* copper germanium selenide (space group #9), Al replacing Ge (Al_{Ge}), in the growth regime where the defect forms most readily: r2SCAN with HSE06 band edges (remark: further charges may be stable) E_form at the VBM (q = -1) 0.55 eV